Compound; Space group; Case; Method; Cell volume per atom [Å^3/atom]
In6Al2O; Fm-3m, #225; -; r2SCAN+rVV10; 22.2
La3P2Te; Immm, #71; -; LDA; 28.3
Ca2Co3Au; R-3m, #166; -; HSE06; 18.5
WTiSi4; P4/nmm; -; HSE06; 13.6
BaPdZn2Sn; Imm2, #44; at 2 GPa; rev-vdW-DF2; 23.3
NS2O; P-1, #2; at 6 GPa; r2SCAN+D3(BJ); 14.5
Y2ScPt6Pd3; C2/m, #12; +0.75% (010) biaxial strain; PBEsol; 16.4
TaV2C2; R-3m, #166; -; optB88-vdW; 11.2